1. Pd diffusion along the Σ9 (221)[1-10] symmetric tilt grain boundary in fcc Au: r²SCAN (remark: this method missed its lab check) migration barrier of the pair of substitutional Pd and a vacancy on Au sites (along [1-10]) 0.72 eV, migration barrier of the pair of substitutional Pd and a vacancy on Au sites (along [11-4]) 0.72 eV